[SevenNet-l3i5 (machine-learned potential)] HfCoNiSi2 (space group I-4m2), (100) surface, 7.4 Å film: surface energy γ = 1.9 J/m²
[GGA-PBE] CoSe (space group P63/mmc), (11-20) surface, 7.1 Å film (remark: doubtful: it includes the strain energy of another functional's geometry): surface energy γ = -0.2 J/m²